Calculations on the bound B–vacancy pair, with the vacancy on the Si site, in CoSi2 (Fm-3m) with r2SCAN+rVV10 on rescaled r2SCAN geometries (remark: not checked against measurements; the lowest interstitial has a host atom off its site, which may take a high barrier to reach; in the undisturbed crystal it would dissolve less, bind to vacancies much more strongly and perhaps move faster) yield a log10 of the vacancy concentration per host atom required to trap 50% of the B at 100 °C of -17.8, a log10 of the vacancy concentration per host atom required to trap 50% of the B at 400 °C of -9.9 and a log10 of the vacancy concentration per host atom required to trap 50% of the B at 800 °C of -6.3.